Computed values

Q: What does DFT-PBEsol give for Ag1 Au1 Sn1 (space group I4/mmm) (ε_[110] = -1.5%, uniaxial)?
A: The mean transverse strain is 0.611 %.

Q: What does DFT-r2SCAN give for YAl3O6 (space group R3) (+1.6% uniaxial strain along [0001])?
A: The mean transverse strain is -0.271 %.

Q: What does DFT-PBEsol give for Al1 In1 Mg1 O4 (space group R3m) (ε_[1-100] = +2%, uniaxial)?
A: The mean transverse strain is -0.648 %.

Task: estimate the DFT-PBEsol result for Co3 Fe1 Ni3 Pt1 (space group P-4m2) (ε_[001] = -0.8%, uniaxial).
Answer: mean transverse strain 0.311 %

Q: What does DFT-PBEsol give for Ga3AsSb2 (space group I-4m2) (-1.2% uniaxial strain along [001])?
A: The mean transverse strain is 0.400 %.

Q: What does PBE+D3(BJ) give for ordered GaTe0.25Se0.5S0.25 (space group P3m1) (ε_[11-20] = -0.5%, uniaxial)?
A: The mean transverse strain is 0.111 %.

Q: What does DFT-PBEsol give for Mn2 Nd1 Si2 (space group I4/mmm) (ε_[110] = +2.25%, uniaxial)?
A: The mean transverse strain is -0.463 %.

Q: What does PBE+D3(BJ) give for Mo1 Nb1 S4 (space group P-6m2) (ε_[11-20] = +0.75%, uniaxial)?
A: The mean transverse strain is -0.138 %.

Q: What does DFT-PBE give for Bi2 Fe1 O6 Ru1 (space group R3) (ε_[0001] = +3%, uniaxial)?
A: The mean transverse strain is -0.678 %.

Task: estimate the DFT-PBEsol result for hexagonal sodium antimonide (ε_[1-100] = +1%, uniaxial).
Answer: mean transverse strain -0.205 %

Task: estimate the DFT-PBEsol result for Li1 Na5 Se6 (space group P-62m) (ε_[001] = +0.8%, uniaxial).
Answer: mean transverse strain -0.193 %

Q: What does DFT-r2SCAN give for ordered W0.875Mo0.125 (space group P-4m2) (ε_[110] = -2%, uniaxial)?
A: The mean transverse strain is 0.684 %.

Q: What does rev-vdW-DF2 give for boron phosphide (BP) (space group P63/mmc) (ε_[1-100] = -1%, uniaxial)?
A: The mean transverse strain is 0.112 %.

Task: estimate the DFT-PBEsol result for 10H-zinc sulfide (space group P63mc) (ε_[11-20] = +1.5%, uniaxial).
Answer: mean transverse strain -0.449 %

Task: estimate the DFT-PBEsol result for Co3 Ru1 Si4 (space group R3) (ε_[1-100] = +1%, uniaxial).
Answer: mean transverse strain -0.286 %

Q: What does DFT-PBEsol give for Au1 Pb4 Rh1 (space group I422) (ε_[110] = -1.6%, uniaxial)?
A: The mean transverse strain is 0.605 %.

Task: estimate the DFT-PBE result for TaSiC2 (space group P3m1) (+0.75% uniaxial strain along [0001]).
Answer: mean transverse strain -0.156 %

Task: estimate the DFT-PBEsol result for Au1 Ni1 O2 (space group P63/mmc) (ε_[1-100] = +1.5%, uniaxial).
Answer: mean transverse strain -0.510 %

Task: estimate the DFT-PBEsol result for ordered Sc0.75In0.25N (space group R-3m) (ε_[0001] = -3%, uniaxial).
Answer: mean transverse strain 0.645 %

Q: What does rev-vdW-DF2 give for WMoS4 (space group P-6m2) (+1% uniaxial strain along [11-20])?
A: The mean transverse strain is -0.206 %.

Q: What does DFT-PBE give for Cu1 In4 (space group I4/mmm) (ε_[001] = +1%, uniaxial)?
A: The mean transverse strain is -0.339 %.

Task: estimate the DFT-PBE result for wurtzite aluminum phosphide (space group P63mc) (ε_[1-100] = +3%, uniaxial).
Answer: mean transverse strain -0.716 %

Task: estimate the DFT-r2SCAN result for Pb2 Se1 Sn1 Te2 (space group P-3m1) (ε_[11-20] = +2.4%, uniaxial).
Answer: mean transverse strain -0.712 %

Q: What does DFT-PBE give for ordered In0.5GaAl0.5O3 (space group R3) (ε_[0001] = -2%, uniaxial)?
A: The mean transverse strain is 0.435 %.